Calculated properties

otherwise clean silicon (001) surface with 2×1 periodicity and a single germanium atom immediately below the reaction site, reaction PH2* → PH* + H* (decomposition of an adsorbed fragment; the group's H moves to a surface Si atom that is two bonds from its site, and its P atom bonds to a surface Si atom that is bonded to its site) at the two atoms of one dimer (Si-PH2 and Si-H), surface supercell of 2.36 nm² by r²SCAN+rVV10 (remark: a bare dimer is flat rather than buckled in some state) → ZPVE correction to the activation barrier -0.11 eV, ΔZPE of reaction 0.00 eV